crystal  space group  case  theory  max. atomic spin moment ms [Bohr magnetons]  lab value
Na2NiAlF7  Imma, no. 74  [100], [001] shear strain component = +3.6%  LDA  1.679  unstrained Na2NiAlF7 (phase not stated): ordered moment 1.1 μB (for Ni, 4.2 K, neutron diffraction)